Computed values

With r²SCAN+rVV10, we obtain for Yb-doped, O-deficient tetragonal HfO2 (P42/nmc) with Yb on 12.5% of cation sites and compensating vacancies on 3.12% of O sites (unstressed, disorder represented by a single Hf28Yb4O62 quasirandom cell) (remark: the tetragonal cell is distorted, and is tetragonal only on average) an average Bader charge of Yb of 2.23 e, an average Bader charge of Hf of 2.73 e and an average Bader charge of O of -1.38 e.
Calculations on Yb-doped monoclinic HfO2 (P21/c) with Yb on 18.8% of cation sites and charge-compensating vacancies on 4.69% of O sites (unstressed, disorder represented by a single Hf26Yb6O61 quasirandom cell) with r²SCAN+rVV10 yield an average Bader charge of Yb of 2.21 e, an average Bader charge of Hf of 2.71 e and an average Bader charge of O of -1.37 e.
With r²SCAN+rVV10, we obtain for monoclinic (P21/c) Hf0.5Zr0.5O2 with Yb on 12.5% of the cation sites and compensating vacancies on 3.12% of the O sites (stress-free, one quasi-random Hf14Zr14Yb4O62 cell) an average Bader charge of Yb of 2.21 e, an average Bader charge of Hf of 2.71 e, an average Bader charge of Zr of 2.67 e and an average Bader charge of O of -1.36 e.